When LiBF4 (Cmcm) is calculated with r2SCAN, the D_calc is 2.53 g/cc, the E_hull (compound itself excluded from the hull) is 8 meV/atom and the cohesive energy is 5.05 eV per atom. When LiBF4 (P3121) is measured, the density is 1.967 g/cm³. When Sc2CuAl (Fm-3m) is calculated with r2SCAN+rVV10, the D_calc is 4.09 g/cc, the E_hull (compound itself excluded from the hull) is 45 meV/atom, the cohesive energy is 4.42 eV per atom and the D(EF) is 0.62 per eV per atom. When CsLaTiO4 (P4/nmm) is calculated with r2SCAN, the D_calc is 5.51 g/cc, the E_hull (compound itself excluded from the hull) is 62 meV/atom and the cohesive energy is 6.11 eV per atom. We ran r2SCAN on Li2CuN (P6/mmm) and found that its D_calc is 3.54 g/cc, its E_hull (compound itself excluded from the hull) is 35 meV/atom, its cohesive energy is 3.29 eV per atom and its D(EF) is 0.04 per eV per atom. We ran r2SCAN on PdP4 (C2/m) and found that its D_calc is 4.50 g/cc, its E_hull (compound itself excluded from the hull) is 113 meV/atom, its cohesive energy is 3.71 eV per atom and its D(EF) is 0.27 per eV per atom. We ran r2SCAN+rVV10 on HgPb3 (Pm-3m) and found that its D_calc is 11.92 g/cc, its E_hull (compound itself excluded from the hull) is 18 meV/atom, its cohesive energy is 2.49 eV per atom and its D(EF) is 0.45 per eV per atom. We ran PBEsol on MgGeAs (Imm2) and found that its D_calc is 4.00 g/cc and its D(EF) is 0.02 per eV per atom. We ran r2SCAN on Ru2ZnSi (Fm-3m) and found that its D_calc is 9.64 g/cc, its E_hull (compound itself excluded from the hull) is 40 meV/atom, its cohesive energy is 5.04 eV per atom and its D(EF) is 0.80 per eV per atom. When SrGaSbO (P3m1) is calculated with r2SCAN, the D_calc is 5.18 g/cc and the cohesive energy is 4.13 eV per atom. When KH4ClF4 (C2) is calculated with r2SCAN+rVV10, the D_calc is 2.08 g/cc and the cohesive energy is 3.32 eV per atom. When WTc2Sn (Fm-3m) is calculated with r2SCAN, the D_calc is 13.09 g/cc, the cohesive energy is 5.91 eV per atom and the D(EF) is 0.243 per eV per atom. When K4OCl2 (I4/mmm) is calculated with r2SCAN, the D_calc is 1.96 g/cc and the E_hull (compound itself excluded from the hull) is 26 meV/atom. We ran r2SCAN on PtSc2N2 (I4/mmm) and found that its D_calc is 8.38 g/cc, its E_hull (compound itself excluded from the hull) is 48 meV/atom, its cohesive energy is 6.37 eV per atom and its D(EF) is 0.08 per eV per atom. When AlSeCl (P21/c) is calculated with r2SCAN+rVV10, the D_calc is 3.03 g/cc, the E_hull (compound itself excluded from the hull) is 3 meV/atom and the cohesive energy is 3.96 eV per atom. In experiments on AlSeCl (monoclinic, P21/m), the density is 2.43 g/cm³. We ran r2SCAN+rVV10 on CaRuSi (P4/nmm) and found that its D_calc is 4.74 g/cc, its E_hull (compound itself excluded from the hull) is -60 meV/atom, its cohesive energy is 5.28 eV per atom and its D(EF) is 0.33 per eV per atom. We ran r2SCAN on AgBr (P63/mmc) and found that its D_calc is 6.39 g/cc, its E_hull (compound itself excluded from the hull) is -50 meV/atom and its cohesive energy is 2.55 eV per atom. In the lab, AgBr (Fm-3m) shows a density of 6.476 g/cm³ and a cohesive energy of 496.8 kJ/mol (enthalpy of atomisation at 298 K).